Calculated properties

DFT-r2SCAN predicts that an H atom (neighbours In at 1.85 Å (which has 4 O), In at 1.99 Å (5 O); nearest O at 2.75 and 2.79 Å) at an O vacancy holding one H (charge +1; as H on metal; the missing O was bonded to 2 In, 1 Ga and 1 Zn; nearest metals In at 2.0 Å, In at 2.2 Å, Ga at 2.3 Å, Zn at 2.9 Å and Ga at 3.3 Å) in amorphous indium gallium zinc oxide with an atomic ratio of In:Ga:Zn = 3:1:2 (remark: such values missed their lab check, which had only other elements; a learned potential made the glass) has a nuclear quadrupole coupling constant C_Q of ²H of 0.058 MHz and a η (EFG) of 0.22.
RPBE on rescaled r²SCAN geometries predicts that a free-standing 1.07 nm thick (001) film of titanium disilicide (TiSi2) in Fddd (5-atomic-layer slab, axes chosen so that a < b < c) (remark: this method missed its lab check on elements' work functions) has a work function of 3.56 eV.
DFT-r2SCAN gives a Ga atom (neighbours O at 1.82, 1.83, 1.87 and 1.97 Å; nearest metal Ga at 2.98 Å; 4.3 Å from the defect) at an O vacancy (charge +1; the missing O was bonded to 1 In and 3 Zn; nearest metals In at 1.9 Å, Zn at 2.3 Å, Zn at 2.3 Å, Zn at 2.5 Å and Ga at 3.8 Å) in InGaZnO4 in a low-density amorphous state at 5.24 g/cm³ (remark: a learned potential made the glass; this form is never the stable one in HSE06) a s-orbital spin population in the atom's PAW sphere of 0.003 electrons, a p-electron spin moment of the atom within its PAW sphere of 0.001 electrons and a local d spin magnetization in the PAW sphere of 0.001 electrons.
LC-ωPBE-D3(BJ)/SMD//B3LYP-D4 with no outer waters predicts that the aqueous conversion of [Ca(H3SiO4)(H2O)6]⁺ (pentagonal bipyramidal, singlet, ligand bound by 1 O, protonated at O ×3) to [Ca(H3SiO4)(H2O)7]⁺ (square antiprismatic, singlet, ligand bound by 1 O, protonated at O ×3) (balanced by liquid water; ligand, in any protonation state: silicate) (remark: not checked against measurements) has a standard Gibbs free energy change at 25 °C of 11.2 kJ/mol.
rev-vdW-DF2 gives solid Fe(thd)3 (molecular lattice, sp. gr. C2/c, primitive-cell Z = 4, hypothetical packing borrowed from the Sc congener, ordered version of a disordered structure) a ⟨Fe–O⟩ of 2.014 angstrom, a shortest intermolecular hydrogen–hydrogen contact distance of 2.11 angstrom, a smallest intermolecular C–H separation of 2.78 angstrom, a shortest intermolecular carbon–carbon contact distance of 3.39 angstrom and a smallest intermolecular Fe–C separation of 4.20 angstrom.
B3LYP-D4/C-PCM predicts that the first transition state in the aqueous cleavage of the Si-Si bond of SiF2-Si on an edge of a ten-atom cage cut from silicon and capped with H, as on a (100) face (a cluster model of silicon) by HF (3 further explicit waters, etchant at 1 mol/L, associative path; at this point: Si-F forms and H transfer) has a distance between the central Si and the leaving Si of 2.344 angstrom, an imaginary frequency magnitude of 173 cm^-1, a Si···F distance for the bond being formed of 2.394 angstrom and an attack angle relative to the bond to the leaving group of 82 degrees.
r²SCAN+rVV10 predicts that a freestanding Hf0.5Zr0.5O2 membrane with (110) faces and 8 cation layers, derived from the monoclinic P21/c polymorph (alternating Hf and Zr planes, 3 H2O adsorbed per 38 Å² cell on each surface) (remark: not checked against measurements; sensitive to the arrangement of H; the k-mesh can miss a band edge) has an IP (surface with the higher vacuum level) of 6.25 eV, an ionization potential (IP) at the face with the lower vacuum level of 6.14 eV, an EEA on the high-vacuum-level side of the film of 1.75 eV, an electron affinity relative to the lower of the film's two vacuum levels of 1.64 eV and a calculated band gap (counting any surface states) of 4.49 eV.
PBEsol + Boltzmann transport with a constant mean free path predicts that LaMg2Ni in Cmcm (r2SCAN cell and atomic positions, with b > c > a) (remark: not checked against measurements) has a relative resistivity change in a transverse magnetic field (orbital effect, averaged over three axes, B times mean free path of 100 T nm) of 3.4 %, a relative resistivity change in a transverse magnetic field (orbital effect, averaged over three axes, B times mean free path of 1000 T nm) of 81 %, a three-axis-averaged longitudinal orbital magnetoresistance at Bλ = 100 T·nm of 1.8 % and a three-axis-averaged longitudinal orbital magnetoresistance at Bλ = 1000 T·nm of 33 %.
r²SCAN+rVV10 predicts that the reaction Zr(acac)4* → Zr vacancy + Zr(acac)4(g) at a top Zr atom (originally bonded to 6 F) on β-ZrF4 (-111) facet (1.80 nm² surface cell) (remark: not checked against measurements; a state may be metastable) has an E_des of the etch product of 2.67 eV.
r²SCAN + transition-state theory gives V_O in amorphous In-Ga-Zn-O (In:Ga:Zn = 2:1:3 at. ratio) (simulation cell of 162 atoms, sample ID 6) (remark: a learned potential made the glass; not checked against measurements) a log10(D [cm²/s]) (q = +2, T = 100 °C) of -16.6, a log10(D [cm²/s]) (q = +2, T = 200 °C) of -13.4, a log10(D [cm²/s]) (q = +2, T = 300 °C) of -11.3 and a log10(D [cm²/s]) (q = +2, T = 400 °C) of -9.9.
r²SCAN-D4//ωB97X-D3(BJ) predicts that the gas-phase dissociative ionization e⁻ + AlH(NEtMe2) → AlH⁺ + NEtMe2 + 2 e⁻ (remark: not checked against measurements) has a thermochemical threshold at 0 K of 8.81 eV.
LC-ωPBE-D3(BJ)/SMD//B3LYP-D4 predicts that aqueous-phase OH⁻ attack cleaving the Ge–N linkage of the Ge(OH)3-NHGe(OH)3 cluster representing an oxidized germanium nitride surface (associative attack at 1 molar etchant, with 3 more water molecules included explicitly) (remark: this method missed its lab check) has a ΔG(separated reactants → reactant complex) at 25 °C of -6.0 kJ/mol, a first transition-state free energy with respect to infinitely separated reactants (germanium–oxygen bond formation and hydrogen transfer, 25 °C) of 14.2 kJ/mol, a ΔG of the first intermediate (adduct) vs. separated reactants at 25 °C of -6.7 kJ/mol, a ΔG(separated reactants → TS2) at 25 °C (H transfer) of 18.0 kJ/mol, a ΔG(separated reactants → adduct Int2) at 25 °C of -5.6 kJ/mol and a free energy of the third activated complex (H transfer) relative to the sum of the individual reactant free energies at 25 °C of 5.2 kJ/mol.
r²SCAN+rVV10 predicts that w-AlN:B with B at 8.33% of cation sites (single-domain (0001) epitaxial film, 0% biaxial strain, alloy modeled by one Al44B4N48 SQS) (remark: not checked against measurements) has a piezoelectric constant e33 of 1.39 C/m2, a piezoelectric constant e31 of -0.54 C/m2, a piezoelectric constant e15 of -0.24 C/m2 and a substrate-clamped piezoelectric coefficient (e31,f) of -0.93 C/m2.
DFT-HSE06 gives P-site H (HP) in zinc-blende boron monophosphide (neutral charge state, relaxed off-site H configuration) (remark: from a small supercell, whose images affect the defect strongly) a minimum principal value of the onsite force-constant tensor Φii of the hydrogen atom of 2.8 eV/Å², an intermediate principal on-site spring constant k_mid of hydrogen of 2.8 eV/Å² and an on-site IFC of H (stiffest axis) of 25.1 eV/Å².
r²SCAN on r²SCAN+rVV10 geometries gives a C atom (bonded to 2 F and C; one of 2 alike) of gaseous tetrafluoroethylene (C2F4) (isolated molecule) a ground-state Bader charge of C of 1.11 e and a QTAIM charge of C in the presence of the core hole, including the hole's charge of 0.26 e.
ωB97M-V//PBE0-D3(BJ) gives the gas-phase reaction NbO(OtBu)3 → NbO(OtBu)2 + OtBu (remark: not checked against measurements) a bond dissociation enthalpy (BDE) at 298 K of 461.0 kJ/mol, a ΔG (298 K, 1 bar) of 397 kJ/mol, a ΔG (500 K, 1 bar) of 351 kJ/mol and a ΔG (700 K, 1 bar) of 306 kJ/mol.